Computed values

B penetration into Mo(100), 1.3 B atoms/nm², from the lowest-energy site within 2.15 Å below the surface to the lowest-energy site at a depth of 2.15–4.3 Å by RPBE on rescaled rev-vdW-DF2 geometries (remark: not checked against measurements; a host atom moved far off its site; metastable, as a structure with a displaced host atom lies lower; not the effective barrier, as the route passes a lower minimum that would trap the atom) -> energy of the saddle point relative to the starting site, without zero-point energy 2.31 eV
outward transport of boron atoms at the NiSi₂ (111) facet terminated by silicon, boron at 2.0 atoms per nm², moving from its lowest energy minimum at depths of 2.58 to 5.16 Å to its lowest at depths up to 2.58 Å by BEEF-vdW on rescaled rev-vdW-DF2 geometries (remark: not checked against measurements; the saddle leads to a state with a displaced host atom; not the effective barrier, as the route passes a lower minimum that would trap the atom) -> energy of the saddle point relative to the starting site, without zero-point energy 0.14 eV
Cl diffusing inward at the Si-terminated C49-TiSi₂(021) surface, axes a < c < b, 1.2 Cl atoms/nm², from its most stable site up to 2.37 Å deep to that 2.37 to 4.73 Å deep by rev-vdW-DF2 (remark: not checked against measurements; the real surface would probably be partly covered by its own adatoms; metastable, as a structure with a displaced host atom lies over 1 eV lower; the saddle leads to a state with a displaced host atom; not the effective barrier, as the route passes a lower minimum that would trap the atom) -> energy of the saddle point relative to the starting site, without zero-point energy 1.85 eV